Simulation summary

crystal; space group; system; functional; remark; result
Rh7Al; Fm-3m; (001) in-plane biaxial strain of -2.25%, no out-of-plane cell relaxation; PET-MAD-S 1.6 (machine-learned potential); -; "energy relative to the unstrained structure 24.80 meV per atom; direction-averaged in-plane stress σ_ip (positive for tension) -13.74 GPa"
Fr2AgCl6; Fm-3m; at p = 6 GPa; HSE06; -; computed energy band gap 0.00 eV
SrIr3Al2; P6/mmm; -; SevenNet-0 (machine-learned potential); without LO-TO splitting; top zone-centre optical mode 327 1/cm
HfPtS4; P-3m1; -; HSE06+D3; -; computed energy band gap 1.14 eV
MgBeMn4Se6; P3m1; -; SevenNet-0 (machine-learned potential); -; bulk modulus 49 GPa
Cd4MgSTe4; Cm; -; HSE06; -; computed E_g^dir 1.685 eV
GePoTe; P21/m; -; HSE06; doubtful; electronic density of states near the Fermi level (within about 0.2 eV) 0.245 states/eV per atom
CoNi12Li3; P4/mmm; -; r2SCAN; -; "theoretical density 7.722 g cm⁻³; average nearest-neighbor distance 2.451 Å; lattice parameter a 3.485 Å; length of lattice vector c 13.89 Å; mean distance d_avg of the 12 nearest atoms from the Li site 2.464 Å"
4H-zinc sulphide; -; shear strain of +3.6% between the [0001] and [1-100] directions; HSE06; -; "average nearest-neighbor distance 2.342 Å; shortest S–X distance (X in the first shell) 2.341 Å; maximum first-shell bond length around sulfur 2.358 Å"
Sr4Zn2N2AsP; Pm; -; PBEsol+D3(BJ); -; computed energy band gap 0.79 eV
C6HBr2N3O6; C2; at 4.5 GPa; HLE17; -; computed E_g^dir 2.346 eV
C5FeS5; C2/c; at 6 GPa; rMGGAC; -; average electron effective mass 3.25 m₀
Mg2Cd3ZnO6; P2/m; -; r2SCAN; -; "shortest O–X distance (X in the first shell) 1.917 Å; maximum first-shell bond length around oxygen 2.549 Å"
LaCuGe; P-6m2; +1.5% biaxial strain in the (0001) plane, other dimensions held; MACE-MPA-0 (machine-learned potential); -; "energy relative to the unstrained structure 4.754 meV per atom; direction-averaged in-plane stress σ_ip (positive for tension) 2.199 GPa"
Sc2OsNi; P4/mmm; -; LDA; -; average Fermi velocity 4.676 10⁵ m/s
Li4TiS4; I-42m; -; PBEsol; -; computed E_g^dir 2.791 eV
CsNa2SbSe4; I-42m; +1.6% uniaxial strain along [100], other dimensions held; mBEEF; -; computed E_g^dir 2.259 eV
MgTaRu2; Fm-3m; -; PBEsol; -; "electronic density of states near the Fermi level (within about 0.2 eV) 0.744 states/eV per atom; average Fermi velocity 4.123 10⁵ m/s"
Ti6Y2N; P-3m1; -; HSE06; -; cell volume per atom 18.8 Å3/atom
Ti3Co2RuSi3; Amm2; -; MS2; doubtful: the average over energy may be far from the value at the Fermi level itself, and can even change the other way; electronic density of states near the Fermi level (within about 0.2 eV) 0.528 states/eV per atom
CsRbWO4; I-4; -; r2SCAN; -; computed E_g^dir 4.877 eV
Mn2Ir3Ge; P-3m1; at p = 6 GPa; r²SCAN+rVV10; -; "electronic density of states near the Fermi level (within about 0.2 eV) 0.305 states/eV per atom; spin polarization P close to the Fermi level 99.84 %; largest atomic spin magnetic moment 3.766 μB"
Co3PdPt2; Amm2; -; PET-OMat-S (machine-learned potential); -; lowest q = 0 optical phonon frequency ν_opt (minus sign if imaginary) 64.82 1/cm
Ga2Al4AsSb5; P3m1; -; GAM; -; ΔE_f 0.18 eV per atom
Hg3ZnSe2Te2; R3m; -; Stillinger-Weber (force field); without LO-TO splitting; top zone-centre optical mode 269 1/cm
strontium peroxide (SrO2); C2/c; shear strain of +0.75% between the [010] and [001] directions; PBEsol; -; "energy relative to the unstrained structure 0.087 meV per atom; tangential stress 0.257 GPa"
Hf2Pt2S3Se5; P3m1; -1% uniaxial deformation along [1-100]; HSE06+D3; -; mean strain normal to the load axis 0.274 %
half-Heusler ScNiSb; -; -; WC; -; cell volume per atom 18.3 Å3/atom
K3TeO3F3; R3; -; HSE06; -; "lattice parameter a 6.291 Å; length of lattice vector c 15.37 Å; theoretical density 3.309 g cm⁻³; average nearest-neighbor distance 2.146 Å; shortest F–X distance (X in the first shell) 2.014 Å; maximum first-shell bond length around fluorine 2.014 Å"
CoSb2-type iridium pernitride; -; ε_biax = -1.5% in the (100) plane; HSEsol; -; computed energy band gap 1.09 eV
Ta2Cd; Fmmm; -; SG4; -; "isotropic aggregate V_S 2.154 km/s; elastic-constant Debye temperature T_D 272.2 K"
LiCu3ZrTe4; P-43m; shear strain of +2.4% between the [001] and [110] directions; r2SCAN; -; "median energy of optical transitions 4.168 eV; energy relative to the unstrained structure 0.798 meV per atom; tangential stress 0.421 GPa"